{"compound": "Ag at the fcc Cu Σ27(115)[1-10] symmetric tilt grain boundary", "system": "one Cu atom replaced by solute per 1.00 nm² of GB, 2.0 Å from the boundary plane", "method": "r2SCAN", "remark": "this method missed its lab check", "segregation energy ΔE_seg from a bulk Cu substitutional site (negative if bound) [eV]": -0.15}
{"compound": "Ru at the Cu(111)/TaN(0001) coincidence interface with Ta-terminated WC-type TaN", "system": "one solute per 0.66 nm² of interface, lattice-matched at 4:3 surface cells with a 30° twist, mismatch strain of -0.6% and -0.6% taken up by TaN", "method": "RPBE", "remark": "not checked against measurements; an idealized interface, with no sites tried inside the TaN", "E_seg at the most favorable segregation site, relative to a substitutional site in bulk Cu (negative if bound) [eV]": -1.02}